Calculated properties

HSE06 gives LaRh₂Cu₄ (I4/mmm) a density of states within about 0.2 eV of the Fermi energy of 0.664 states/eV per atom.
optB86b-vdW gives BaTaRuAs2 (I-4m2) a density of states within about 0.2 eV of the Fermi energy of 0.576 states/eV per atom.
PBEsol predicts that MgSbS (Pmn2₁) has a density of states within about 0.2 eV of the Fermi energy of 0.277 states/eV per atom, a GH of 20.78 GPa, an E_VRH of 55.19 GPa, a Drude plasma energy ħω_p averaged over directions of 3.716 eV, a mean ρ0 × λ over crystal directions of 25.68 10⁻¹⁶ Ω m² and a Hill-averaged Poisson ratio of 0.328.
HSE06 predicts that TiRuW₂N₄ (Pmm2) has a density of states within about 0.2 eV of the Fermi energy of 0.316 states/eV per atom.
HSE12+SOC gives Ir7Cu (Fm-3m) (on the lattice of Pt7Cu) (remark: doubtful) a density of states within about 0.2 eV of the Fermi energy of 0.697 states/eV per atom.
rVV10 predicts that MgGaPd₂ (Fm3̄m) has a density of states within about 0.2 eV of the Fermi energy of 0.415 states/eV per atom and a mean Fermi speed of 8.377 10⁵ m/s.
PBEsol+SOC gives Fe₂CoGe (P4/mmm) ((100) plane strained biaxially by -1%) a density of states within about 0.2 eV of the Fermi energy of 0.974 states/eV per atom, a maximum spin magnetic moment on a single atom of 2.351 Bohr magnetons and a maximum absolute m_orb over all atomic sites of 0.057 Bohr magnetons.
HISS+SOC gives ordered PtSi₀.₇₅Ge₀.₂₅ (Pm) a density of states within about 0.2 eV of the Fermi energy of 0.206 states/eV per atom.